Formula; Symmetry; Method; Result
Mg2Ir2PdZn5; P4/mbm; r²SCAN; "width of the hyperbolic region 0.00 eV; mean ε2 over 800–2500 nm (interband only, no Drude term) 42"
Y2BiH3; C2/m; r²SCAN; "avg. Bader charge (Y) 1.81 e; avg. Bader charge (Bi) -1.52 e; avg. Bader charge (H) -0.70 e"
PbNp2Br8; C2/m; r2SCAN+rVV10; electron band mass 12.00 m_0
C15H18N4O3; P21; r2SCAN+rVV10; VB1–VB2 splitting 0.00 eV
LaY2Pd9; R-3m; r²SCAN; maximum ρλ over the transport axes 26.8 ×10⁻¹⁶ Ω m²
RhPt6Zn; P4/mmm; r²SCAN; "intensity reflection coefficient at 450 nm 65 %; intensity reflection coefficient at 550 nm 72 %; intensity reflection coefficient at 633 nm 74 %; intensity reflection coefficient at 650 nm 75 %"
Ba11P10; Immm; r2SCAN+rVV10; "n-type DOS effective mass 2.2 m_0; effective density of states in the conduction band at 300 K 8e+19 cm^-3; energy of the next conduction band above the lowest one 0.41 eV; m_h* 2.9 m_0; m_dh* 4.8 m_0; effective density of states for holes at T = 300 K 2.6e+20 cm^-3"
EuB6; Pm-3m; r²SCAN; highest spin moment in any atom-centred sphere 6.73 Bohr magnetons
Ca3Mn2WO9; P21/c; r2SCAN+U; m(W) 0.05 Bohr magnetons
Sr2RhPdN; P4/mmm; r²SCAN; "intensity reflection coefficient at 450 nm 49 %; intensity reflection coefficient at 550 nm 55 %; intensity reflection coefficient at 633 nm 53 %; intensity reflection coefficient at 650 nm 53 %"
Sr2Ag4InGe3; P-4m2; r²SCAN; "magnitude of C_Q(In) 172 MHz; position of the highest-frequency peak in the indium NQR spectrum 28.7 MHz"
Pt12In3Bi; P4/mmm; r²SCAN; "imaginary part of the interband dielectric function at 3 eV 19; imaginary part of the interband dielectric function at 5 eV 6.8"
CoFeAlS4; P4122; HSE06; calculated min. direct gap 2.16 eV
C16H13NO3S; P-1; r2SCAN+rVV10 shifted to the HSE06 gap; "refractive index in the long-wavelength limit 1.82; optical permittivity ε_opt 3.32; RI at 589 nm 1.88; zero-frequency electronic birefringence Δn(0) 0.419; double refraction for 589 nm light 0.487; Abbe number 18"
Y6Fe2Al; Immm; r²SCAN; "avg. Bader charge (Y) 1.04 e; avg. Bader charge (Fe) -1.93 e; avg. Bader charge (Al) -2.41 e"
Ba8As5I; I-4; r2SCAN+rVV10; VB1–VB2 splitting 0.00 eV